ωB97M-V/SMD//B3LYP-D4 run on wet-etch step in which aqueous NH₃ cleaves the Si-H bond on silicon (modeled as the cluster Si(SiH₃)₃-H), 1 M etchant, +3 explicit H2O, direct reaction, no adduct formed (remark: this method missed its lab check; in ωB97M-V/SMD it lies below a neighboring minimum, so is no barrier from that side) finished: Gibbs energy of the second transition state relative to the separated reactants (H transfer, 25 °C) = 156.8 kJ/mol
ωB97M-V/C-PCM//B3LYP-D4 run on Si–N bond cleavage in Si(NH₂)₃-N(CH₃)₂ (a cluster model of SiCN) by F⁻ in aqueous solution, extra explicit waters: 3, etchant: 1 M, mechanism: associative (remark: this method missed its lab check; in ωB97M-V/SMD it lies below a neighboring minimum, so is no barrier from that side) finished: Gibbs energy of the second transition state relative to the separated reactants (H transfer, 25 °C) = 58.7 kJ/mol
ωB97M-V/SMD//B3LYP-D4 run on oxidation of the Ge–H bond in the SiGe cluster model Ge(SiH₃)F₂–H by HO₂⁻ in water, stepwise oxidative pathway, 1 M etchant, 3 added explicit waters (remark: this method missed its lab check; probably too high, as this functional overestimates saddles with a long O-O bond) finished: Gibbs energy of the second transition state relative to the separated reactants (H-O forms, Ge-H breaks and O-O breaks, 25 °C) = 83.0 kJ/mol
r2SCAN-D4/SMD//B3LYP-D4 run on the aqueous cleavage of the Si-Br bond of Si(SiH3)3-Br (a cluster model of silicon after a halogen's etch) by HF, 3 further explicit waters, etchant at 1 mol/L, associative path (remark: this method missed its lab check; no saddle was found, so a constrained structure stands in for it) finished: Gibbs energy of the second transition state relative to the separated reactants (Si-Br breaks, 25 °C) = 43.3 kJ/mol